Calculated properties

| compound | space group | method | remark | result | experiment |
|---|---|---|---|---|---|
| Ag2CdGeS4 | Pmn21 | r2SCAN+rVV10 | - | density ρ 4.86 g/cc; E_compound − E_competing phases -9 meV atom⁻¹; cohesive energy per atom 3.43 eV/atom | density = 4.8334 g/cm³ (orthorhombic, Pmn2_1, X-ray density) |
| AlGaO4Si | P63 | r2SCAN+rVV10 | - | volume per atom 14 Å³ per atom | - |
| Br6Ra2Sr | Immm | r2SCAN, of the electrons alone | - | Δn 0.004; refraction index 1.753 | - |
| PdH (palladium hydride) | P42/mmc | r2SCAN | - | formation energy per atom -0.1 eV/atom | - |
| Bi2Th | P4/nmm | PBEsol | - | ratio of the largest to the smallest principal resistivity 2.39; lowest principal resistivity ρ_min at room temperature (phonon scattering only) 13.79 μΩ cm; line resistivity at 8 nm linewidth and 300 K (square cross-section) 38.3 μΩ cm | - |
| CClNPbS | P-1 | r2SCAN | without LO-TO splitting | maximum zone-center phonon frequency (no LO-TO splitting) 2051 cm-1 | - |
| BaO6SnZr2 | R3m | HSE06 | - | theoretical direct gap E_g^dir 4.26 eV | - |
| AlBiCl6 | P-31c | r2SCAN+rVV10 | - | density ρ 3.51 g/cc; E_compound − E_competing phases 24 meV atom⁻¹; cohesive energy per atom 3.28 eV/atom | - |